Calculated properties

amorphous Ta2O5 with 4.7 OH groups per square nanometer, reaction O-Hf(C5H5)(NMe2)2* + H2O → O-Hf(C5H5)(NMe2)(OH)* + HNMe2 (co-reactant's ligand exchange; following O-H* + HfCp(NMe2)3 → O-Hf(C5H5)(NMe2)2* + HNMe2; the grafted Hf is bonded to one O of the surface), A = 1.27 nm² per surface cell | rev-vdW-DF2//r2SCAN+rVV10 (remark: r2SCAN+rVV10 missed its lab check on barriers; a higher saddle may lie on the way; a lower path may exist; one patch of a glass that a learned potential made; other bonds change too; the barrier may be largely the molecule's release from another site; the path ends above the lowest product, and the step's own rise may be far lower; the starting surface has a lower form) | overall barrier (largest rise from any state to a later one, desorption included) 1.22 eV
bare GeO2 rutile (110), etch step CH3Cl(g) → CH3 (on 1 O) + Cl (on 1 Ge) (CH3Cl breaking its C-Cl bond), simulation cell of 1.07 nm² | RPBE//r2SCAN+rVV10 (remark: not checked against measurements; sensitive to the slab's thickness) | adsorption energy before reaction (negative if bound) 0.04 eV | reaction energy (from the separated reactants to the product) -0.45 eV
otherwise H-covered Si(110), band of the twist of SiH2 bonded to C and Ge (mixed with the rock of CH3 bonded to Si; one mode per cell) at the reacting site after the step SiH3CH3(g) → SiH2CH3* + H* (at two bonded surface atoms (bare Ge and bare Ge)), 1.3 nm² cell | PBEsol (remark: the product may have lower forms) | harmonic wavenumber 574 cm-1
initially bare monoclinic HfO2(-111), then modified (O replaced by 2 Cl: 3.1 per nm²), recoil ejection of Hf from the surface, kick along the outward normal to the Hf atom, which has 5 Hf-O and 1 Hf-Cl bonds to the surface and lies 2.63 Å below the highest atom, 1.31 nm² cell at 0 K, one trajectory after a recoil of 22.56 eV, the departing fragment being the kicked atoms with any ligands that hung on them, less any that have broken away | r2SCAN molecular dynamics (remark: may be off, as the trajectory didn't conserve energy well) | magnetic moment within the departing fragment's atomic spheres (at 109.86 fs) 0.00 μB | magnetic moment within the departing fragment's atomic spheres (at 137.34 fs) 0.00 μB | magnetic moment within the departing fragment's atomic spheres (at 183.61 fs) 0.00 μB | magnetic moment within the departing fragment's atomic spheres (at 259.21 fs) 0.03 μB | magnetic moment within the departing fragment's atomic spheres (at 321.28 fs) 0.00 μB | magnetic moment within the departing fragment's atomic spheres (at 391.73 fs) 0.00 μB